{"compound": "C6H2F4O2", "space_group": "P2_1/c, #14", "system": "(010) plane strained biaxially by +3%, remaining dimensions unchanged", "method": "MS1", "electron band mass [mₑ]": 0.63}
{"compound": "HfRuGe", "space_group": "P-6m2, #187", "method": "DFT (LDA)", "mean atomic volume [Å3/atom]": 16}
{"compound": "Sn3Br2I4", "space_group": "P-3m1, #164", "method": "rev-vdW-DF2", "formation energy [eV/atom]": -0.9}
{"compound": "In3AuAl3Ge2", "space_group": "P-62m, #189", "system": "(10-10) plane strained biaxially by -1.2%", "method": "MACE-MPA-0 (machine-learned potential)", "ΔE vs. the undeformed cell [meV per atom]": 0.868, "average in-plane stress (σxx + σyy)/2 (tensile > 0) [GPa]": -0.540}